Computed values

Formula; Space group; Method; ΔHf [eV atom⁻¹]; measured
Zr2Sc6KN9; Cmmm; DFT (r2SCAN); -1.8; -
FeBeSi; I4mm; DFT (r2SCAN); -0.3; -
AuY3O6; Cmmm; DFT-PBEsol; -2.8; -
HgCd3Se8; R-3; r2SCAN+rVV10; -0.4; -
ScNaSi2O6 pyroxene; -; DFT-PBEsol; -3.0; -
Fe3Sb; Pm-3n; DFT (r2SCAN); 0.1; -
Cs2SrB3CN2; C2; r2SCAN+rVV10; -0.7; -
Pt3Nb; I4/mmm; DFT (r2SCAN); -0.7; -
VRb2Se3; C2/m; DFT (r2SCAN); -1.3; -
Th3CN2; P-3m1; DFT (r2SCAN); -1.3; -
Ti2O3; Cmcm; r2SCAN+U; -3.1; Ti2O3 (R-3c): formation enthalpy -1500 kJ/mol (298 K)
CrGaO4; C2/m; DFT (r2SCAN); -1.9; -
Ru2TiKO6; Cmcm; DFT (r2SCAN); -1.9; -
Al2Zn3Ca; P6/mmm; DFT (r2SCAN); -0.2; -
NbV5Ni4Si2; Imma; DFT (r2SCAN); -0.4; -
PtIr2Rb2Ge3; P-42m; DFT (r2SCAN); -0.4; -